{"formula": "Hg4S2SeTe", "sg": "Cm", "case": "(010) surface, 4.3 Å film", "xc": "DFT (LDA)", "valence band maximum below the vacuum level [eV]": 5.5}
{"formula": "WSSe", "sg": "P-3m1", "case": "sheet, 1 layer", "xc": "DFT-r2SCAN", "remark": "doubtful", "valence band maximum below the vacuum level [eV]": 5.9}
{"formula": "Fe", "sg": "I4/mmm", "xc": "DFT-PBE", "unit-cell parameter a [Å]": 2.419, "cell parameter along the c axis [Å]": 3.677}
{"formula": "Hf3Si2", "sg": "P4/mbm", "case": "(100) surface, 14.0 Å film", "xc": "DFT-PBEsol", "N(E) within ~0.2 eV of E_F [states/eV per atom]": 0.819}
{"formula": "ReSTe", "sg": "F-43m", "case": "(001) surface, 10.2 Å film", "xc": "BLYP", "remark": "doubtful: it includes the strain energy of another functional's geometry", "surface energy [J m⁻²]": 0.3}
{"formula": "ZnCl2", "sg": "Pna21", "case": "(100) surface, 6.4 Å film", "xc": "DFT-PBEsol", "mean nearest-neighbour distance [Å]": 2.242, "z_max − z_min of the slab's atomic positions [Å]": 3.972, "closest atom–atom distance [Å]": 2.228}
{"formula": "Si7Sb", "sg": "R-3m", "case": "far pair", "xc": "WC", "remark": "doubtful: it includes the strain energy of another functional's geometry", "E_int of the pair (< 0 for attraction) [eV]": 0.100}
{"formula": "Sn2SSe3", "sg": "P-1", "case": "neutral Se-site vacancy (site 3 of 3), 24-atom cell", "xc": "PBE+D3(BJ)", "mean outward relaxation of the nearest neighbours around the defect [Å]": 0.019, "maximum host-atom displacement Δr_max [Å]": 0.607}